Relaxed structures from a DFT study of AlHF adsorbed on Pt(111)

They can include metastable forms and reference structures, such as a clean host or a free molecule. Learned potentials proposed many of the starting structures, and made any amorphous part.

A slab (AlFHPt76), relaxed in rev-vdW-DF2 with the first 38 atoms held:
79
Lattice="12.1874 0 0 -6.0937 10.5546 0 0 0 22.5" pbc="T T F"
Pt 0 0 6
Pt 4.811 0.555 6
Pt 9.622 1.111 6
Pt 2.245 1.667 6
Pt 7.056 2.222 6
Pt -0.321 2.777 6
Pt 4.49 3.333 6
Pt 9.301 3.889 6
Pt 1.924 4.444 6
Pt 6.735 5 6
Pt -0.641 5.555 6
Pt 4.169 6.111 6
Pt -3.207 6.666 6
Pt 1.604 7.222 6
Pt 6.414 7.777 6
Pt -0.962 8.333 6
Pt 3.849 8.888 6
Pt -3.528 9.444 6
Pt 1.283 9.999 6
Pt 3.207 0.37 8.283
Pt 8.018 0.926 8.283
Pt 0.641 1.481 8.283
Pt 5.452 2.037 8.283
Pt 10.263 2.592 8.283
Pt 2.886 3.148 8.283
Pt 7.697 3.703 8.283
Pt 0.321 4.259 8.283
Pt 5.132 4.814 8.283
Pt -2.245 5.37 8.283
Pt 2.566 5.925 8.283
Pt 7.377 6.481 8.283
Pt 0 7.036 8.283
Pt 4.811 7.592 8.283
Pt -2.566 8.147 8.283
Pt 2.245 8.703 8.283
Pt -5.132 9.258 8.283
Pt -0.321 9.814 8.283
Pt 4.49 10.369 8.283
Pt 1.609 0.172 10.548
Pt 6.416 0.736 10.535
Pt 11.232 1.285 10.538
Pt 3.852 1.85 10.54
Pt 8.667 2.403 10.538
Pt 1.29 2.959 10.537
Pt 6.103 3.521 10.538
Pt -1.281 4.072 10.538
Pt 3.54 4.64 10.546
Pt 8.344 5.193 10.549
Pt 0.962 5.739 10.536
Pt 0.636 8.514 10.541
Pt 2.896 10.169 10.543
Pt 5.783 6.304 10.568
Pt -1.613 6.853 10.552
Pt 3.216 7.405 10.557
Pt -4.174 7.959 10.586
Pt 5.462 9.06 10.569
Pt -1.933 9.621 10.55
Pt 0.007 0.046 12.832
Pt 4.833 0.567 12.835
Pt 9.627 1.118 12.835
Pt 2.252 1.689 12.837
Pt 7.071 2.214 12.832
Pt -0.315 2.793 12.831
Pt 4.502 3.331 12.831
Pt 9.316 3.877 12.838
Pt 1.93 4.448 12.83
Pt 6.758 4.963 12.83
Pt -0.622 5.552 12.836
Pt 1.591 7.223 12.83
Pt -0.943 8.341 12.843
Pt 1.285 10.01 12.834
Pt 4.156 6.068 12.878
Pt -3.156 6.614 12.908
Pt 6.424 7.782 12.945
Pt 3.819 8.934 12.878
Pt -3.49 9.516 12.903
H 4.795 7.589 13.782
Al -4.067 7.983 14.714
F -4.051 7.988 16.363

A slab (AlFHPt76), relaxed in rev-vdW-DF2 with the first 38 atoms held:
79
Lattice="12.1874 0 0 -6.0937 10.5546 0 0 0 22.5" pbc="T T F"
Pt 0 0 6
Pt 4.811 0.555 6
Pt 9.622 1.111 6
Pt 2.245 1.667 6
Pt 7.056 2.222 6
Pt -0.321 2.777 6
Pt 4.49 3.333 6
Pt 9.301 3.889 6
Pt 1.924 4.444 6
Pt 6.735 5 6
Pt -0.641 5.555 6
Pt 4.169 6.111 6
Pt -3.207 6.666 6
Pt 1.604 7.222 6
Pt 6.414 7.777 6
Pt -0.962 8.333 6
Pt 3.849 8.888 6
Pt -3.528 9.444 6
Pt 1.283 9.999 6
Pt 3.207 0.37 8.283
Pt 8.018 0.926 8.283
Pt 0.641 1.481 8.283
Pt 5.452 2.037 8.283
Pt 10.263 2.592 8.283
Pt 2.886 3.148 8.283
Pt 7.697 3.703 8.283
Pt 0.321 4.259 8.283
Pt 5.132 4.814 8.283
Pt -2.245 5.37 8.283
Pt 2.566 5.925 8.283
Pt 7.377 6.481 8.283
Pt 0 7.036 8.283
Pt 4.811 7.592 8.283
Pt -2.566 8.147 8.283
Pt 2.245 8.703 8.283
Pt -5.132 9.258 8.283
Pt -0.321 9.814 8.283
Pt 4.49 10.369 8.283
Pt 1.61 0.189 10.537
Pt 6.416 0.736 10.536
Pt 11.234 1.302 10.537
Pt 3.849 1.851 10.542
Pt 8.663 2.409 10.536
Pt 6.087 3.518 10.535
Pt 8.342 5.183 10.54
Pt 5.766 6.292 10.537
Pt -1.588 6.841 10.547
Pt 3.201 7.401 10.55
Pt -4.165 7.957 10.533
Pt 0.646 8.501 10.546
Pt 5.452 9.073 10.537
Pt -1.916 9.617 10.541
Pt 2.887 10.181 10.541
Pt 1.293 2.98 10.574
Pt -1.271 4.078 10.551
Pt 3.511 4.63 10.576
Pt 0.978 5.723 10.613
Pt 0.008 0 12.832
Pt 4.819 0.556 12.832
Pt 9.621 1.115 12.829
Pt 2.254 1.628 12.835
Pt 7.066 2.227 12.828
Pt -0.335 2.755 12.834
Pt 4.535 3.326 12.835
Pt 9.293 3.884 12.837
Pt 6.746 5.004 12.833
Pt 4.206 6.133 12.834
Pt -3.22 6.681 12.836
Pt 6.429 7.789 12.831
Pt -0.963 8.347 12.843
Pt 3.872 8.905 12.838
Pt -3.521 9.436 12.832
Pt 1.284 10.027 12.836
Pt -0.715 5.549 12.894
Pt 1.642 7.307 12.891
Pt 1.969 4.395 13.018
H 2.262 3.986 14.514
Al 0.872 5.885 14.693
F 0.881 5.881 16.343

A slab (AlFHPt76), relaxed in rev-vdW-DF2 with the first 38 atoms held:
79
Lattice="12.1874 0 0 -6.0937 10.5546 0 0 0 22.5" pbc="T T F"
Pt 0 0 6
Pt 4.811 0.555 6
Pt 9.622 1.111 6
Pt 2.245 1.667 6
Pt 7.056 2.222 6
Pt -0.321 2.777 6
Pt 4.49 3.333 6
Pt 9.301 3.889 6
Pt 1.924 4.444 6
Pt 6.735 5 6
Pt -0.641 5.555 6
Pt 4.169 6.111 6
Pt -3.207 6.666 6
Pt 1.604 7.222 6
Pt 6.414 7.777 6
Pt -0.962 8.333 6
Pt 3.849 8.888 6
Pt -3.528 9.444 6
Pt 1.283 9.999 6
Pt 3.207 0.37 8.283
Pt 8.018 0.926 8.283
Pt 0.641 1.481 8.283
Pt 5.452 2.037 8.283
Pt 10.263 2.592 8.283
Pt 2.886 3.148 8.283
Pt 7.697 3.703 8.283
Pt 0.321 4.259 8.283
Pt 5.132 4.814 8.283
Pt -2.245 5.37 8.283
Pt 2.566 5.925 8.283
Pt 7.377 6.481 8.283
Pt 0 7.036 8.283
Pt 4.811 7.592 8.283
Pt -2.566 8.147 8.283
Pt 2.245 8.703 8.283
Pt -5.132 9.258 8.283
Pt -0.321 9.814 8.283
Pt 4.49 10.369 8.283
Pt 1.597 0.176 10.543
Pt 6.418 0.728 10.536
Pt 11.227 1.281 10.542
Pt 3.851 1.852 10.536
Pt 8.661 2.394 10.536
Pt 1.29 2.961 10.537
Pt 6.095 3.516 10.542
Pt -1.283 4.066 10.535
Pt 8.329 5.18 10.537
Pt 0.969 5.736 10.543
Pt -1.608 6.843 10.536
Pt -4.184 7.952 10.541
Pt 0.649 8.503 10.538
Pt -1.928 9.62 10.533
Pt 2.893 10.161 10.54
Pt 3.541 4.644 10.571
Pt 5.754 6.296 10.599
Pt 3.228 7.389 10.599
Pt 5.448 9.057 10.568
Pt 0.007 0.008 12.848
Pt 4.814 0.539 12.827
Pt 9.616 1.117 12.832
Pt 2.244 1.652 12.831
Pt 7.058 2.21 12.832
Pt -0.329 2.772 12.826
Pt 4.497 3.285 12.833
Pt 9.31 3.882 12.829
Pt 1.901 4.413 12.832
Pt 6.766 4.97 12.839
Pt -0.645 5.547 12.828
Pt -3.194 6.657 12.833
Pt 1.572 7.22 12.84
Pt -0.965 8.33 12.828
Pt -3.512 9.437 12.832
Pt 1.276 9.999 12.833
Pt 6.483 7.781 12.905
Pt 3.809 8.94 12.906
Pt 4.143 6.034 13.036
H 3.962 5.592 14.54
Al 4.876 7.736 14.716
F 4.867 7.732 16.366

A slab (AlFHPt76), relaxed in rev-vdW-DF2 with the first 38 atoms held:
79
Lattice="12.1874 0 0 -6.0937 10.5546 0 0 0 22.5" pbc="T T F"
Pt 0 0 6
Pt 4.811 0.555 6
Pt 9.622 1.111 6
Pt 2.245 1.667 6
Pt 7.056 2.222 6
Pt -0.321 2.777 6
Pt 4.49 3.333 6
Pt 9.301 3.889 6
Pt 1.924 4.444 6
Pt 6.735 5 6
Pt -0.641 5.555 6
Pt 4.169 6.111 6
Pt -3.207 6.666 6
Pt 1.604 7.222 6
Pt 6.414 7.777 6
Pt -0.962 8.333 6
Pt 3.849 8.888 6
Pt -3.528 9.444 6
Pt 1.283 9.999 6
Pt 3.207 0.37 8.283
Pt 8.018 0.926 8.283
Pt 0.641 1.481 8.283
Pt 5.452 2.037 8.283
Pt 10.263 2.592 8.283
Pt 2.886 3.148 8.283
Pt 7.697 3.703 8.283
Pt 0.321 4.259 8.283
Pt 5.132 4.814 8.283
Pt -2.245 5.37 8.283
Pt 2.566 5.925 8.283
Pt 7.377 6.481 8.283
Pt 0 7.036 8.283
Pt 4.811 7.592 8.283
Pt -2.566 8.147 8.283
Pt 2.245 8.703 8.283
Pt -5.132 9.258 8.283
Pt -0.321 9.814 8.283
Pt 4.49 10.369 8.283
Pt 1.616 0.172 10.548
Pt 6.418 0.741 10.541
Pt 11.235 1.289 10.54
Pt 3.855 1.848 10.543
Pt 8.668 2.41 10.541
Pt 1.292 2.954 10.542
Pt 6.104 3.522 10.541
Pt -1.275 4.071 10.541
Pt 3.536 4.628 10.54
Pt 8.351 5.193 10.548
Pt 0.965 5.736 10.542
Pt 5.786 6.297 10.545
Pt 3.213 7.404 10.541
Pt 0.64 8.515 10.544
Pt 5.465 9.067 10.545
Pt 2.893 10.181 10.539
Pt -1.602 6.85 10.556
Pt -4.154 7.961 10.566
Pt -1.923 9.624 10.556
Pt 0.018 0.011 12.835
Pt 4.833 0.568 12.838
Pt 9.639 1.119 12.832
Pt 2.262 1.669 12.838
Pt 7.076 2.231 12.833
Pt -0.304 2.785 12.832
Pt 4.508 3.341 12.832
Pt 9.319 3.9 12.837
Pt 1.946 4.449 12.831
Pt 6.759 5.005 12.837
Pt -0.617 5.556 12.839
Pt 4.189 6.116 12.833
Pt 1.626 7.225 12.834
Pt -0.924 8.341 12.849
Pt 3.866 8.897 12.832
Pt 1.305 10.012 12.833
Pt -3.188 6.654 12.914
Pt 6.425 7.783 12.854
Pt -3.514 9.471 12.912
Al -3.202 8.084 14.982
F -1.695 8.267 15.705
H -4.436 7.929 15.974
